Simulation summary

Task: estimate the DFT-PBEsol result for GaAl2C [P6_3/mmc].
Answer: volume 13.3 Å³ per atom